crystal & space group & case & method & ΔE relative to the P31m configuration [meV per atom] \\
\hline
AlCu3Ga2Te6 & Cm, monoclinic & 53% unlike-species pairs, Cm ordering & PBEsol & -41.52 \\